With DFT (PBE), we obtain for a neutral N vacancy in ZrN [Cmcm] (under +2.25% of biaxial strain in the (10-10) plane, 32-atom cell, Zr-rich) a ΔE_f of -0.19 eV.

With r2SCAN meta-GGA, we obtain for the (11-20) surface plane of lonsdaleite elemental silicon (11.5 Å film, hydrogen-capped) an ionization potential of 4.78 eV.